Sc3InN(100)/Cu(100) stack, coincidence cell 4 / r2SCAN+rVV10 / ideal work of separation: 2.73 J m-2 / shortest film–substrate distance: 2.16 Å / Φ(Sc3InN) − Φ(Cu): -1.17 eV
Ni(111)/rhombohedral Al2O3(0001) stack / r2SCAN+rVV10 (remark: this method failed a lab check: work of separation) / ideal work of separation: 1.21 J m-2
Ag(111)–paratellurite-type TeO2(101) interface / r2SCAN+rVV10 (remark: this method failed a lab check: a work of adhesion's change between two substrates) / ideal work of separation: 0.590 J m-2 / work of adhesion (capped at twice the metal surface energy): 0.589 J m-2 / wetting angle θ: 122 °
GeAsSe(001)/NaF(100) stack / r2SCAN+rVV10 / ideal work of separation: 0.199 J m-2 / shortest film–substrate distance: 3.10 Å / dipole potential step across the interface: 0.252 eV
MoSi2(001)/MnF2(100) stack / r2SCAN+rVV10 (remark: this method failed a lab check: work of separation) / ideal work of separation: 1.10 J m-2
CuS2(100)/MgO(100) stack / r2SCAN+rVV10 (remark: this method failed a lab check: work of separation) / ideal work of separation: 0.452 J m-2
Ta2N(0001)/PtTe2(0001) stack / r2SCAN+rVV10 / ideal work of separation: 2.29 J m-2 / shortest film–substrate distance: 2.70 Å / Φ(Ta2N) − Φ(PtTe2): 0.401 eV
P63/mmc Mg(0001) on P21/c Pd7Se2(100) / r2SCAN+rVV10 / ideal work of separation: 2.76 J m-2 / shortest film–substrate distance: 2.55 Å / Φ(Mg) − Φ(Pd7Se2): -1.29 eV
SrGa4(112)/cubic TaN(100) stack / r2SCAN+rVV10 / ideal work of separation: 1.67 J m-2 / shortest film–substrate distance: 2.62 Å / Φ(SrGa4) − Φ(TaN): 0.810 eV
Mg2Ge(110)/MgSe2(110) stack, coincidence cell 2 / r2SCAN+rVV10 / ideal work of separation: 1.44 J m-2 / shortest film–substrate distance: 2.59 Å / dipole potential step across the interface: -0.427 eV
YVO4(100)/hexagonal MoTe2(0001) stack / r2SCAN+rVV10 / ideal work of separation: 0.368 J m-2 / shortest film–substrate distance: 3.12 Å / dipole potential step across the interface: 0.217 eV
Ag(001)–anti-anatase-type Mo2N(101) interface / r2SCAN+rVV10 / ideal work of separation: 2.01 J m-2 / work of adhesion (capped at twice the metal surface energy): 2.01 J m-2 / wetting angle θ: 56.3 ° / interfacial distance: 2.03 Å
PbS(100)/AgCl(100) stack / r2SCAN+rVV10 / ideal work of separation: 0.557 J m-2 / shortest film–substrate distance: 2.72 Å / dipole potential step across the interface: -0.854 eV
Im-3m Li(100) on Pm-3m TbHg(100), fit 4 / r2SCAN+rVV10 / ideal work of separation: 1.66 J m-2 / shortest film–substrate distance: 2.51 Å / Φ(Li) − Φ(TbHg): -1.34 eV
SnO(001)/BaI2(100) stack / r2SCAN+rVV10 / ideal work of separation: 0.197 J m-2 / shortest film–substrate distance: 3.87 Å / dipole potential step across the interface: -0.0120 eV
Pd20Te7(11-20)/Ru(10-11) stack / r2SCAN+rVV10 / ideal work of separation: 3.50 J m-2 / shortest film–substrate distance: 2.60 Å / Φ(Pd20Te7) − Φ(Ru): -0.171 eV
CsBr(110)/BaSnO3(100) stack / r2SCAN+rVV10 / ideal work of separation: 0.685 J m-2 / shortest film–substrate distance: 2.82 Å / dipole potential step across the interface: -1.13 eV
F-43m CdTe(100) on Fm-3m CaO(100) / r2SCAN+rVV10 / ideal work of separation: 0.578 J m-2 / shortest film–substrate distance: 2.26 Å / dipole potential step across the interface: 1.68 eV
BaF2(111)/PbS(111) stack / r2SCAN+rVV10 / ideal work of separation: 0.283 J m-2 / shortest film–substrate distance: 3.10 Å / dipole potential step across the interface: -0.122 eV
CdP2(010)/InSb(110) stack / r2SCAN+rVV10 / ideal work of separation: 0.432 J m-2 / shortest film–substrate distance: 2.65 Å / dipole potential step across the interface: -0.283 eV
cubic CdS(110)/Te2O5(001) stack / r2SCAN+rVV10 / ideal work of separation: 0.557 J m-2 / shortest film–substrate distance: 2.20 Å / dipole potential step across the interface: 0.240 eV
InBr(110)/Si(110) stack, coincidence cell 2 / r2SCAN+rVV10 / ideal work of separation: 1.24 J m-2 / shortest film–substrate distance: 2.34 Å / dipole potential step across the interface: -0.403 eV
Cmc21 Al4CO4(010) on I-42m Cu2CdGeSe4(001) / r2SCAN+rVV10 / ideal work of separation: 0.463 J m-2 / shortest film–substrate distance: 1.95 Å / dipole potential step across the interface: -0.454 eV
RbLaO2(10-14)/Cu2ZnSnS4(001) stack / r2SCAN+rVV10 / ideal work of separation: 1.17 J m-2 / shortest film–substrate distance: 1.95 Å